Computed values

La5Nb2O12 (No. 12)
functional: MACE-MPA-0 (machine-learned potential)
remark: without LO-TO splitting
top zone-centre optical mode: 615 1/cm

Hf4FeCuP2 (No. 6)
functional: AM05
electronic density of states near the Fermi level (within about 0.2 eV): 0.633 states/eV per atom

EuPd5 (No. 191), +0.5% biaxial strain in the (0001) plane
functional: GGA-PBEsol
out-of-plane strain normal to (0001): -0.394 %

TiMnIrGe (No. 216)
functional: HSE
computed Eg: 1.24 eV

MgLaFe2Sb2 (No. 164)
functional: GGA-PBEsol
remark: doubtful
spin polarisation in the vicinity of the Fermi level: -40.79 %

Nb4ZnC2As (No. 187)
functional: MACE-MPA-0 (machine-learned potential)
Hill-averaged shear modulus GH: 83.73 GPa
E_Hill: 216.2 GPa
elastic stiffness c11: 281.8 GPa
elastic stiffness c12: 117.8 GPa
elastic stiffness c13: 131.3 GPa
elastic stiffness c33: 231.9 GPa

WTi2Mo2C5 (No. 160), -3.6% biaxial strain in the (0001) plane
functional: r²SCAN
atomic volume: 9.9 A^3/atom

Pt2ZnGe2 (No. 164)
functional: HSE
lowest q = 0 optical phonon frequency ν_opt (minus sign if imaginary): 62.81 1/cm

Cd2Y4Au4ZnAgIn6 (No. 44)
functional: SevenNet-l3i5 (machine-learned potential)
atomic volume: 22.8 A^3/atom

Cu4PbGeS4Se2 (Cm)
functional: LDA
atomic volume: 19.5 A^3/atom

Ni3Si (No. 221), +1% biaxial strain in the (110) plane
functional: LDA
electronic density of states near the Fermi level (within about 0.2 eV): 0.534 states/eV per atom
Fermi-surface average of vF: 1.514 10⁵ m/s
strain-induced change in total energy: 2.959 meV per atom
average in-plane normal stress (+ tensile, − compressive): 4.671 GPa

La2Ag3Sn6 (No. 107)
functional: r²SCAN
calculated density: 7.614 g cm⁻³
mean nearest-neighbor separation: 2.889 Å
unit cell dimension a: 4.562 Å
lattice parameter c: 27.53 Å
average first-shell bond length around the Ag site: 2.786 Å

CaLaAl4 (No. 216)
functional: PBEsol+D3(BJ)
remark: doubtful: it includes the strain energy of another functional's geometry
E_form: -0.40 eV per atom

KPF6 (R-3), +5.4% shear strain between [0001] and [11-20]
functional: r²SCAN
computed Eg: 8.59 eV

AuAg4In (No. 65)
functional: r²SCAN
electronic density of states near the Fermi level (within about 0.2 eV): 0.271 states/eV per atom
Hill-averaged shear modulus GH: 27.02 GPa
E_Hill: 74.53 GPa
ν_VRH: 0.379
longitudinal acoustic velocity (polycrystalline average): 3.486 km s⁻¹
aggregate shear-wave velocity VS: 1.538 km s⁻¹

Ni3ZnO7 (No. 148), +1% biaxial strain in the (0001) plane
functional: r²SCAN
remark: doubtful
harmonic mean of the directional hole effective masses: 5.273 mₑ